LaSn2Bi2 (Cmcm) was studied in r2SCAN+rVV10, where its density equals 8.94 g/cm³. Within r2SCAN+rVV10, C14H16N2O6S2 (P21/c) is found to have a field gradient Vzz (N) of -5.22 ×10²¹ V/m², a field gradient's asymmetry (N) of 0.42, a quadrupole coupling size (N) of 2.58 MHz, a highest NQR line (N) of 2.20 MHz, a field gradient Vzz (S) of -20.0 ×10²¹ V/m² and a field gradient's asymmetry (S) of 0.37. Within DFT-r2SCAN, BiRuO4 (P21/c, monoclinic) is found to have a sizes of spin moments (with spin-orbit coupling, Ru) of 1.24 μB. ZnCoF6 (P-31c, trigonal) was studied in r2SCAN+U, where its energy above hull equals 9 meV/atom and its density equals 4.49 g/cm³. Mo2CrSi (P42/mmc, tetragonal) was studied in DFT-r2SCAN, where its states at the Fermi level per eV per atom of its element (Mo 4d) equals 0.51, its states at the Fermi level per eV per atom of its element (Cr 3d) equals 0.61 and its states at the Fermi level per eV per atom of its element (Si 3p) equals 0.13. Within DFT-HSE06, Rb3Y2PuTe6 (C2/m, monoclinic) is found to have a calculated band gap of 1.98 eV. Within r2SCAN+rVV10, AgMg2GaSe4 (I-42m, tetragonal) is found to have a bulk over shear modulus of 3.23, a longitudinal sound speed of 4.18 km/s, a transverse sound speed of 1.95 km/s, a mean sound speed of 2.20 km/s, a Debye temperature of 223 K and a minimum lattice thermal conductivity of 0.52 W/(m K). Within DFT-r2SCAN, CoZr4S8 (C2/m, monoclinic) is found to have a site moments (Co) of 1.86 μB. Ta6Nb5Pt (Immm, orthorhombic) was studied in DFT-r2SCAN, where its permittivity at 633 nm (ε1) equals -7.9 and its permittivity at 633 nm (ε2) equals 22. Ta4Nb3Mo (P4/mmm) was studied in DFT-r2SCAN, where its reflectance (450 nm) equals 50 %, its reflectance (550 nm) equals 47 %, its reflectance (633 nm) equals 53 % and its reflectance (650 nm) equals 55 %. Within DFT-r2SCAN, La2PtCu (Pmc21, orthorhombic) is found to have a states at the Fermi level per eV per atom of its element (La 5d) of 1.20, a states at the Fermi level per eV per atom of its element (La 4f) of 0.11, a states at the Fermi level per eV per atom of its element (Pt 5d) of 0.14 and a states at the Fermi level per eV per atom of its element (Cu 3d) of 0.067. C12H16N2O12 (P-1) was studied in r2SCAN+rVV10, where its elastic constant (C11) equals 57.0 GPa, its elastic constant (C12) equals 16.1 GPa, its elastic constant (C13) equals 29.3 GPa, its elastic constant (C22) equals 27.6 GPa, its elastic constant (C23) equals 15.9 GPa and its elastic constant (C33) equals 34.0 GPa. Within r2SCAN+rVV10, C8H7NO3S (P21/m, monoclinic) is found to have a bulk over shear modulus of 2.37, a longitudinal sound speed of 3.25 km/s, a transverse sound speed of 1.69 km/s, a mean sound speed of 1.89 km/s, a Debye temperature of 260 K and a minimum lattice thermal conductivity of 0.79 W/(m K). Within r2SCAN+rVV10, Ti3NbSe8 (R-3m, rhombohedral) is found to have a states at the Fermi level per eV per atom of its element (Ti 3d) of 0.79, a states at the Fermi level per eV per atom of its element (Nb 4d) of 1.33 and a states at the Fermi level per eV per atom of its element (Se 4p) of 0.17. CsKNa2I4 (P2/m, monoclinic) was studied in r2SCAN+rVV10, where its field gradient Vzz (Cs) equals -4.43 ×10²¹ V/m², its field gradient's asymmetry (Cs) equals 0.58, its quadrupole coupling size (Cs) equals 0.368 MHz, its highest NQR line (Cs) equals 0.076 MHz, its field gradient Vzz (K) equals -0.86 ×10²¹ V/m² and its field gradient's asymmetry (K) equals 0.33. Within r2SCAN+U, wolframite-type manganese molybdate (P2/c, monoclinic) is found to have a bulk over shear modulus of 3.23, a longitudinal sound speed of 5.92 km/s, a transverse sound speed of 2.77 km/s, a mean sound speed of 3.12 km/s, a Debye temperature of 412 K and a minimum lattice thermal conductivity of 1.3 W/(m K). ZrTaC (Pmmn, orthorhombic) was studied in DFT-r2SCAN, where its states at the Fermi level per eV per atom of its element (Zr 4d) equals 0.85, its states at the Fermi level per eV per atom of its element (Ta 5d) equals 0.42 and its states at the Fermi level per eV per atom of its element (C 2p) equals 0.079. Within DFT-r2SCAN, Ti6CuGa2 (P-62m, hexagonal) is found to have a states at the Fermi level per eV per atom of its element (Ti 3d) of 0.81, a states at the Fermi level per eV per atom of its element (Cu 3d) of 0.11, a states at the Fermi level per eV per atom of its element (Ga 4s) of 0.007 and a states at the Fermi level per eV per atom of its element (Ga 4p) of 0.17. Within DFT-HSE06, C10H10N2O6 (P21/c, monoclinic) is found to have a calculated least direct gap of 2.58 eV and a calculated band gap with spin-orbit coupling of 2.57 eV. AlB2-type ThAl2 was studied in DFT-r2SCAN, where its states at Fermi level with spin-orbit coupling equals 0.13 per eV per atom. Within r2SCAN+SOC, BaFe2Si2 (I4/mmm) is found to have a magnetic anisotropy constant of 0.60 MJ/m³ and a magnetic anisotropy energy of 0.19 meV per magnetic atom. Within DFT-r2SCAN, HfTaCAs (P-6m2, hexagonal) is found to have a band centre from the Fermi level (filled shells, As 4s) of -11.75 eV, an electrons per atom (filled shells, As 4p) of 3.7 and a band centre from the Fermi level (filled shells, As 4p) of -3.76 eV. Within r2SCAN+rVV10, RaP3 (P21/c, monoclinic) is found to have a field gradient Vzz (Ra) of -12.0 ×10²¹ V/m² and a field gradient's asymmetry (Ra) of 0.40. Within DFT-r2SCAN, LaMg8Ni4 (I4/mmm) is found to have a nearest neighbours (Ni–Ni) of 2.69 Å, a nearest neighbours (Mg–Ni) of 2.70 Å and a nearest neighbours (La–Mg) of 3.16 Å.